Calculated properties

TiAs2Se2 (space group R-3m) / rev-vdW-DF2 / ΔE_f: -0.69 eV atom⁻¹